Relaxed structures from a DFT study of these cases:
- an inhibitor layer of butanethiol (bound by BuSH → C4H9S* + H*, opening a bond of the surface) on Si0.5Ge0.5(100), with OH on each dimer's Si and H on its Ge, on alternate sides of the row
- a full inhibitor layer of butanethiol (bound by BuSH → C4H9S* + H*, opening a bond of the surface) on Si0.5Ge0.5(100), with OH on each dimer's Si and H on its Ge, on alternate sides of the row

They can include metastable forms and reference structures, such as a clean host or a free molecule. Learned potentials proposed many of the starting structures, and made any amorphous part.

A slab (Ge28H24O4Si28), relaxed in r2SCAN+rVV10 with the first 32 atoms held:
84
Lattice="11.0667 0 0 0 11.0667 0 0 0 32.5" pbc="T T F"
H 3.598 0.842 6.015
H 9.121 0.841 6.005
H 4.704 1.916 6.021
H 10.257 1.954 6.036
H 0.807 3.582 6.037
H 6.372 3.599 6.017
H 1.93 4.685 6.029
H 7.483 4.721 6.046
H 9.133 6.326 6.044
H 3.584 6.371 6
H 4.724 7.489 6.036
H 10.237 7.505 6.044
H 0.831 9.102 6.049
H 6.342 9.119 6.042
H 1.928 10.234 6.017
H 7.467 10.225 6.018
Ge 2.767 0 6.959
Ge 8.3 0 6.959
Si 0 2.767 6.959
Ge 5.533 2.767 6.959
Ge 2.767 5.533 6.959
Si 8.3 5.533 6.959
Si 0 8.3 6.959
Si 5.533 8.3 6.959
Si 1.383 1.383 8.343
Ge 6.917 1.383 8.343
Si 4.15 4.15 8.343
Ge 9.683 4.15 8.343
Si 1.383 6.917 8.343
Si 6.917 6.917 8.343
Ge 4.15 9.683 8.343
Ge 9.683 9.683 8.343
Si 2.723 2.808 9.675
Si 0.048 5.514 9.702
Ge 5.538 5.53 9.721
Ge 2.756 8.276 9.741
Si 8.256 8.305 9.688
Si 5.545 11.051 9.715
Ge 0.001 0.042 9.761
Ge 8.334 2.739 9.786
Ge 4.115 1.389 10.991
Ge 9.661 6.901 10.987
Si 1.365 4.13 11.132
Si 6.936 4.159 11.064
Si 1.4 9.699 11.058
Si 9.718 1.397 11.225
Ge 4.165 6.915 11.217
Ge 6.904 9.671 11.165
Ge 5.534 2.779 12.376
Si 8.281 5.54 12.364
Ge 11.056 8.32 12.365
Si 2.768 11.057 12.364
Si 0.036 2.764 12.575
Ge 2.734 5.488 12.608
Si 5.539 8.304 12.632
Ge 8.336 11.065 12.629
Si 1.456 1.297 13.826
Si 6.984 6.843 13.843
Si 4.084 9.763 13.837
Ge 6.827 1.43 13.94
Ge 9.635 4.227 13.855
Ge 1.293 6.975 13.924
Si 9.772 9.612 13.9
Ge 4.224 4.089 13.959
Si 4.991 0.44 15.12
Ge 3.26 2.181 15.145
Si 6.074 5.077 15.136
Si 10.532 6.031 15.135
Ge 8.805 7.78 15.108
Ge 2.253 8.881 15.112
Si 0.489 10.611 15.074
Ge 7.778 3.317 15.163
H 8.39 8.154 16.545
O 0.114 0.077 16.602
H 2.837 2.517 16.584
H 8.184 2.978 16.607
H 2.656 8.525 16.558
O 5.353 10.942 16.64
O 5.773 5.468 16.721
O 10.874 5.486 16.662
H 5.269 6.27 16.883
H 10.515 10.643 17.081
H 5.588 0.534 17.297
H 0.165 6.121 17.289

A slab (C4Ge28H34O4SSi28), relaxed in r2SCAN+rVV10 with the first 32 atoms held:
99
Lattice="11.0667 0 0 0 11.0667 0 0 0 32.5" pbc="T T F"
H 3.598 0.842 6.015
H 9.121 0.841 6.005
H 4.704 1.916 6.021
H 10.257 1.954 6.036
H 0.807 3.582 6.037
H 6.372 3.599 6.017
H 1.93 4.685 6.029
H 7.483 4.721 6.046
H 9.133 6.326 6.044
H 3.584 6.371 6
H 4.724 7.489 6.036
H 10.237 7.505 6.044
H 0.831 9.102 6.049
H 6.342 9.119 6.042
H 1.928 10.234 6.017
H 7.467 10.225 6.018
Ge 2.767 0 6.959
Ge 8.3 0 6.959
Si 0 2.767 6.959
Ge 5.533 2.767 6.959
Ge 2.767 5.533 6.959
Si 8.3 5.533 6.959
Si 0 8.3 6.959
Si 5.533 8.3 6.959
Si 1.383 1.383 8.343
Ge 6.917 1.383 8.343
Si 4.15 4.15 8.343
Ge 9.683 4.15 8.343
Si 1.383 6.917 8.343
Si 6.917 6.917 8.343
Ge 4.15 9.683 8.343
Ge 9.683 9.683 8.343
Si 2.733 2.783 9.675
Si 0.042 5.532 9.695
Ge 5.535 5.531 9.723
Ge 2.757 8.276 9.743
Si 8.279 8.298 9.688
Si 5.534 11.055 9.716
Ge 11.059 0.048 9.765
Ge 8.331 2.739 9.785
Ge 4.095 1.354 11.039
Ge 9.693 6.926 11.029
Si 1.36 4.126 11.073
Si 6.934 4.156 11.063
Si 1.397 9.703 11.055
Ge 6.921 9.679 11.123
Si 9.704 1.397 11.233
Ge 4.165 6.922 11.223
Ge 5.536 2.764 12.379
Si 8.28 5.552 12.356
Ge 0.032 8.365 12.433
Si 2.717 11.016 12.435
Si 0.028 2.808 12.529
Ge 2.708 5.453 12.556
Si 5.575 8.338 12.59
Ge 8.313 11.054 12.632
Si 1.415 1.366 13.807
Ge 9.623 4.237 13.847
Si 6.98 6.855 13.821
Ge 4.22 4.101 13.925
Ge 1.301 6.915 13.926
Si 9.75 9.622 13.935
Si 4.132 9.75 13.854
Ge 6.823 1.431 13.966
Ge 3.243 2.215 15.123
Si 6.062 5.093 15.109
Ge 8.776 7.778 15.13
Si 10.999 0.136 15.157
Si 4.978 0.47 15.151
Ge 7.756 3.342 15.154
Si 10.507 6.043 15.154
H 4.154 6.932 15.153
Ge 3.072 8.044 15.151
O 9.76 1.052 15.777
H 9.985 1.657 16.491
H 2.818 2.573 16.561
H 8.129 3.078 16.622
H 8.34 8.123 16.561
H 2.823 8.299 16.639
O 5.401 0.054 16.699
O 5.782 5.456 16.704
O 10.837 5.674 16.742
S 1.201 10.59 16.757
H 0.479 5.041 16.892
H 5.171 6.184 16.855
H 0.265 8.381 17.012
H 4.678 10.823 17.26
C 0.195 9.301 17.598
H 10.221 9.629 17.601
H 1.74 8.75 18.986
C 0.689 9.062 19.012
H 10.934 7.078 19.114
H 0.654 9.998 19.578
C 10.919 7.994 19.712
H 9.874 8.322 19.739
H 1.372 7.35 21.12
C 0.34 7.71 21.126
H 10.793 6.951 21.612
H 0.307 8.611 21.742
